DFT results

With r2SCAN+rVV10, we obtain for tetragonal Ge1 Te1 (P41) (no spin) a computed lowest direct bandgap of 0.53 eV.

With DFT (PBEsol), we obtain for Sr3Ga3Si2AsO14 (P321) a volume per atom of 12.6 A^3/atom.